Simulation summary

[ωB97M-V/SMD//B3LYP-D4] reaction intermediate for Ge–O bond cleavage by F⁻ in Ge(OH)3-OGe(OH)3 (GeO2 cluster model) in aqueous solution, 2 further explicit waters, etchant at 1 mol/L, associative path; at this point: adduct: Wiberg bond index of the Ge–O bond to the leaving group = 0.55, charge of the central Ge in Knizia's intrinsic atomic orbital scheme = 1.76 e, charge of the departing O atom in the intrinsic atomic orbital basis = -0.95 e, Wiberg bond index of the newly formed Ge–F bond = 0.48